Simulation summary

Crystal & Symmetry & System & Functional & Remark & Result & measured \\
\hline
tetragonal BeSiS$_3$ & I$\bar{4}$2d & (100) slab & r2SCAN+rVV10 & perhaps lowered by a distortion & E$_{surf}$ 0.85 J m-2 & - \\
monoclinic Cu$_3$GeTa$_2$NbO$_{11}$ & C2/c & temperature: 300 & HSE06 & - & average isotopically pure lattice thermal conductivity at room temperature (BTE, HSE06) 2.27 W m-1 K-1; Γ$_{4ph}$/Γ$_{total}$ of heat-carrying modes (300 K, BTE, HSE06) 23.9 %; phonon mean-free-path at a normalised accumulated thermal conductivity of 0.5 at room temperature (Peierls–Boltzmann equation, HSE06) 7.8 nm & - \\
rhombohedral digallium trisulfide (Ga$_2$S$_3$) & R$\bar{3}$m & - & HSE06 & - & HSE06 mean effective mass m* of the heavier charge carrier 0.76 m₀ & - \\
monoclinic Y$_3$CCl & C2/m & - & r2SCAN & - & magnetization M 0.00 μB per atom & - \\
monoclinic trifluorosulfonium tetrafluoroborate ((SF$_3$)(BF$_4$)) & Cc & - & HSE06+D3 & - & enthalpy of formation -2.30 eV atom⁻¹ & (SF3)(BF4) (phase not stated): formation enthalpy = -2025 kJ/mol (298 K) \\
monoclinic Y$_6$BeI$_{12}$ & Pm & - & r2SCAN & - & crystal density 4.84 g/cm3; E$_{hull}$ (compound itself excluded from the hull) 165 meV atom⁻¹; cohesive energy per atom 3.55 eV atom⁻¹ & - \\
vanadium aluminium carbide MAX phase & - & - & r2SCAN & - & volume 11.8 A^3/atom & - \\
tetragonal SrCu$_4$As$_3$ & P4/mmm & - & r2SCAN & - & magnetization M 0.00 μB per atom & - \\
cubic NiCu$_7$ & Fm$\bar{3}$m & - & r2SCAN & - & λ⟨ω²⟩ (r2SCAN, with any SOC correction) 44 meV²; Allen–Dynes logarithmic average frequency 19.0 meV & - \\
marcasite-type ruthenium ditelluride & Pnnm & - & r2SCAN & - & enthalpy of formation -0.40 eV atom⁻¹ & RuTe2 (pyrite type, Pa-3): formation enthalpy = -179 kJ/mol (298 K) \\
orthorhombic Zr$_2$GeO$_6$ & Pbcn & - & r2SCAN & - & enthalpy of formation -3.06 eV atom⁻¹ & - \\
orthorhombic InGaAlSb$_3$ & Imm2 & - & r2SCAN+rVV10 & - & enthalpy of formation -0.20 eV atom⁻¹ & - \\
K6NaGeVO8 & P-1 & - & HSE06 & - & volume 18.0 A^3/atom & - \\
orthorhombic ordered W$_{0.8125}$Mo$_{0.1875}$ & Amm2 & - & r2SCAN & - & magnetization M 0.00 μB per atom & - \\
PtSe2 & P63/m & - & HSE06 & - & magnetization M 0.00 μB per atom & - \\
Ti3CN2 & Immm & - & r2SCAN & - & minimum over directions of the r2SCAN phonon-limited resistivity ρ at room temperature 13.59 uOhm cm; ρ$_{max}$/ρ$_{min}$ over crystal directions in r2SCAN 1.39; phonon-limited resistivity at 77 K from the Ziman formula (r2SCAN) 0.80 uOhm cm; phonon-limited TCR at room temperature 0.479 % per K; r2SCAN Drude scattering time τ at room temperature 8.1 fs; intraband plasma energy at the r2SCAN level 6.28 eV & - \\